| Compound | Space group | Theory | States at the Fermi level [per eV per atom] |
|---|---|---|---|
| Y11Co4Zn9 | Cmmm | r²SCAN | 0.56 |